Calculated properties

Within r2SCAN0, KTlS [P3m1] (on the lattice of RbTlS) is found to have a computed E_g^dir of 3.137 eV.

Within DFT-PBEsol, Cs2O6TeTi [No. 225] is found to have a bulk modulus B_0 of 147 GPa.

Within rev-vdW-DF2, β-AuSe [No. 12] (+0.5% axial strain in the [001] direction) is found to have a density of states within about 0.2 eV of the Fermi energy of 0.087 states/eV per atom.

Within DFT (r2SCAN), Al2BiSbTe4 [P2/m] (at 1 GPa) is found to have an a of 7.119 Å, a lattice constant b of 4.051 Å, a c-axis length of 7.971 Å, a mass per unit volume of 6.739 g cm⁻³, a mean NN distance of 2.932 Å and a minimum first-shell distance around Bi of 3.189 Å.

Within r2SCAN+D3(BJ)-ATM, Cl6Na2Zr [No. 87] (remark: doubtful) is found to have a directionally averaged hole effective mass (harmonic mean) of 2.012 m_e.

Within DFT (r2SCAN), alpha-NaFeO2-type SrHfN2 [R-3m] (-2% biaxial strain in the (0001) plane) is found to have a strain along the (0001) plane normal of 0.800 %.

IMgS2Sb [No. 12] was studied in DFT (r2SCAN), where its static relative permittivity equals 22.8.

Ti8Mo2NiPd [I4/mmm] was studied in DFT (LDA) (remark: doubtful: it includes the strain energy of another functional's geometry), where its E_f equals -0.20 eV per atom.